Computed values

Within WC, a substitutional Se impurity at the Cl site (site 2 of 3) in AgCl$_{6}$Li$_{5}$ [P$\bar{3}$m1, trigonal] (1 of 24 replaced) is found to have a net spin moment of the cell of 1 μB and a largest spin moment on one atom of 0.294 μB.

A substitutional Fe impurity at the Mn site (site 1 of 2) in MgMn$_{4}$O$_{6}$ [P$\bar{1}$, triclinic] (1 of 12 replaced) was studied in DFT (PBEsol), where its net spin moment of the cell equals 5 μB and its largest spin moment on one atom equals 3.608 μB.

Within DFT (r2SCAN), the neutral N interstitial in Al$_{3}$Cd$_{2}$CrS$_{8}$ [R$\bar{3}$m, rhombohedral] (28 atoms/cell) is found to have a net spin moment of the cell of 5 μB and a largest spin moment on one atom of 2.711 μB.

Within DFT (PBE), a substitutional N impurity at the O site (site 4 of 4) in BaO$_{6}$SrTi$_{2}$ [Cm, monoclinic] (8.33% N-doped) is found to have a net spin moment of the cell of 1.001 μB.

Within DFT (PBE), a neutral missing W atom in MoO$_{6}$W [P4mm, tetragonal] (32 atoms/cell) (remark: doubtful) is found to have a net spin moment of the cell of 0.015 μB and a largest spin moment on one atom of 0.001 μB.

A substitutional In impurity at the Ge site (site 2 of 2) in a sheet of AsGeSe (1 of 8 replaced) was studied in DFT (LDA) (remark: doubtful), where its net spin moment of the cell equals 0.944 μB.

Within hybrid DFT (HSE06), a substitutional O impurity at the Cl site in ClMg$_{2}$P [P$\bar{6}$m2, hexagonal] (1 of 8 replaced) (remark: doubtful) is found to have a net spin moment of the cell of 0.000 μB and a largest spin moment on one atom of 0.000 μB.

Within DFT (PBE), a neutral missing Al atom in AlGa$_{3}$P$_{4}$ [P$\bar{4}$m2, tetragonal] (32 atoms/cell) (remark: doubtful) is found to have a net spin moment of the cell of 0.184 μB and a largest spin moment on one atom of 0.019 μB.